Simulation summary

* Mo2Ru2CN3 in P3m1, at 12 GPa: PBEsol density of states N(E) averaged over approximately E_F ± 0.2 eV 0.815 states/eV per atom